Task: estimate the RPBE ΔSCF on r2SCAN+rVV10 geometries result for a surface Ru atom (bonded to 6 Al and 4 Ru, and to C and S of the adsorbate; level with the adsorbate-free surface's top heavy atom) beside intact adsorbed COS on bare (110) face of RuAl (coverage 1.00 per nm²) (remark: its lab check passed, but had no case like this; at best metastable, as a reacted form is lower).
Answer: Ru 3d5/2 core-level shift with respect to the substrate line 0.26 eV

Q: What does r2SCAN+rVV10//rev-vdW-DF2 give for the CHOH adsorbate on molybdenum (110) with ethylbenzene preadsorbed at an areal density of 1.7 nm⁻² (1.75 nm² cell, PhEt: ethylbenzene) (remark: the same calculation in rev-vdW-DF2 missed its lab check on clean surfaces; the search may have missed a lower arrangement of the layer)?
A: The E_form (ref. CH4(g), H2O(g), H2(g)) is 1.14 eV.

Q: What does r2SCAN+rVV10 give for Nb(NtBu)(NEt2)3 adsorbed on α-cristobalite SiO2(101) with 4.9 single silanols per nm² (coverage 0.61 per nm², intact) (remark: at best metastable, as a reacted form is lower in r2SCAN+rVV10)?
A: The adsorption-induced deformation energy of the surface is 0.33 eV, the adsorbate deformation energy is 0.27 eV, the adsorbate-slab interaction energy, excluding deformation energies is -1.81 eV and the nonlocal correlation contribution to the adsorption energy (dispersion) is -0.76 eV.

Q: What does DFT (r2SCAN) give for off-center substitutional C at the Rh site in orthorhombic Rh2Si [Pnma] (the 4c Rh site whose nearest neighbor is Si at 2.39 Å) (remark: a host atom left its site as it relaxed)?
A: The relaxation volume in a 192-site supercell is 3.3 Å^3, the separation between the defect atom and its nearest Rh neighbour is 1.91 angstrom, the displacement of the C defect atom from its site center is 1.26 angstrom and the QTAIM charge of the C defect atom is -0.56 e.

Q: What does transition-state theory on HSE06-D3(BJ)//r2SCAN+rVV10 give for tetrakis(dimethylamido)hafnium adsorbed on a full inhibitor layer of 1,3-dimethylimidazol-2-ylidene (bound by IMe + H* → C5H9N2*; 0.8 per nm²) on a-HfO2 (6.7 OH/nm²) (1.19 nm² cell, gas at 10 Pa) (remark: not checked against measurements; crowded by its periodic images; one patch of a glass that a learned potential made; with estimated vibrations)?
A: The base-10 logarithm of the equilibrium fractional coverage of the intact adsorbate at 250 °C, without reactions is -2.0.

Task: estimate the DFT (PBEsol) result for a monovacancy in cubic Au [Fm-3m] (remark: this method missed its lab check).
Answer: change in defect formation energy at -1.5% volumetric strain under hydrostatic deformation -117 meV, change in defect formation energy at +1.5% volumetric strain under hydrostatic deformation 103 meV, formation energy relative to the unstrained crystal at -2% biaxial strain in the (111) plane -117 meV, formation energy relative to the unstrained crystal at +2% biaxial strain in the (111) plane 76 meV, strain-induced shift in formation energy, uniaxial stress along [100], ε = -1% -4 meV and strain-induced shift in formation energy, uniaxial stress along [100], ε = +1% 5 meV

Q: What does r2SCAN+rVV10 on r2SCAN geometries give for an extra aluminum atom in porous organosilicate glass (SiCOH) with a 2:3 methyl-to-Si ratio (charge +1, Fermi level at mid-gap, mean over cells' lowest sites) (remark: not checked against measurements; the glass is a bond-switching model)?
A: The formation energy with μ_Al = E(bulk Al) is 0.77 eV and the solution energy relative to a free Al atom is -2.97 eV.

Q: What does LDA on r2SCAN+rVV10 geometries give for a freestanding (001)-oriented ZrO2 thin film 6 cation layers thick, cut from the ferroelectric orthorhombic Pca2_1 phase (polar axis c, with 4 H2O taken up on each face per 27 Å² cell, faces named by its polarization as cut) (remark: the same calculation in r2SCAN+rVV10 missed its lab check; the film left that phase as it relaxed, and what it became depends on the search; rough, as the bare film leaves this phase)?
A: The reaction energy per H2O taken up by the bare film (negative if exothermic) is -1.560 eV.

Task: estimate the RPBE on rescaled r2SCAN geometries result for a free-standing 1.82 nm thick (110) film of NiAl [Pm-3m] (9 atomic layers, with 8.6 F atoms/nm² adsorbed in an ordered layer on the top face).
Answer: Fermi-level DOS normalized per conductor atom 0.467 states/(eV atom)

Q: What does ωB97M-V/C-PCM//B3LYP-D4 give for the aqueous cleavage of the Si-H bond of Si(OSiH3)3-H (a cluster model of silicon's native oxide) by HF2⁻ with NH4⁺ (3 further explicit waters, etchant at 1 mol/L, its parts already together, associative path) (remark: this method missed its lab check; the change with temperature is unreliable)?
A: The log10 of the Eyring rate constant per bond (s⁻¹) at 80 °C and 1 M preassociated etchant is -1.2.

Q: What does r2SCAN+rVV10 give for the reaction O-H* + MoF6 → O-MoF5* + HF on disordered RuO2 layer on Ru(0001), with 3.8 OH per nm² (a model of ruthenium's native oxide) (1.57 nm² cell) (remark: this method missed its lab check on barriers; a higher saddle may lie on the way; a structure isn't fully relaxed; one patch of a glass that a learned potential made; the reference surface relaxed to a lower form)?
A: The activation barrier relative to the adsorbed state is 0.50 eV and the transition-state energy relative to the separated reactants is -1.09 eV.

Q: What does r2SCAN with HSE06 band edges give for H at an interstitial site in zinc-blende SiC?
A: The max. stable charge state q is 1 e and the lowest thermodynamically stable charge state is -1 e.

Q: What does r2SCAN+rVV10 give for w-Al0.75Sc0.25N:In with In at 2.08% of cation sites (stress-free, one quasi-random Al35Sc12InN48 cell)?
A: The average Born effective charge of N perpendicular to the c axis is -2.70 e and the average cc component of the Born effective charge tensor of N is -2.86 e.

Q: What does ωB97X-D3(BJ) give for gaseous WF2Cl2⁻ (doublet, anion of: dichlorodifluorotungsten)?
A: The ZPE correction is 0.169 eV, the minimum harmonic frequency ω_min is 81 cm^-1 and the maximum harmonic vibrational wavenumber is 669 cm^-1.

Q: What does PBE0-D4//rev-vdW-DF2 give for solid C12H32N4Si (SMILES CC(C)N[Si](NC(C)C)(NC(C)C)NC(C)C) (molecular crystal, space group C2, 1 formula unit per primitive cell) (remark: the same calculation in rev-vdW-DF2 missed its lab check on differences between like compounds; melting and decomposition are ignored)?
A: The log₁₀[p_vap(25 °C)/Pa] is -0.3, the log₁₀[p_vap(75 °C)/Pa] is 2.4, the log₁₀[p_vap(125 °C)/Pa] is 4.4, the log₁₀[p_vap(175 °C)/Pa] is 6.0 and the sublimation temperature at 1 Torr vapor pressure is 342 K.

Task: estimate the DFT (LDA) result for SrTiO3 perovskite (1 Y replacing Ti, 1 H interstitial, 8-f.u. cell) (lowest arrangement found, stress-free, space group P1, pseudocubic axes a ≤ b ≤ c) (remark: the same calculation in PBEsol on the r2SCAN+rVV10 structure missed its lab check).
Answer: a-axis high-frequency permittivity ε∞ 5.64, bb component of the electronic dielectric tensor 5.40 and high-frequency dielectric constant along c 5.39